Simulation summary

At the ωB97M-V/C-PCM//B3LYP-D4 level, the aqueous cleavage of the Si-Si bond of SiF-Si at a corner of a ten-atom cage cut from silicon and capped with H, as on a (111) face (a cluster model of silicon) by acid hydrolysis with H3O⁺ (with 3 extra explicit water molecules and 1 M etchant, via an associative route) (remark: this method missed its lab check; no saddle was found, so a constrained structure stands in for it; probably too high, as the hydronium must stay beside the bond) shows a free-energy change at 25 °C on going from the separated reactants to the second transition state (in which Si–Si breaks and H is transferred) of 192.0 kJ mol⁻¹.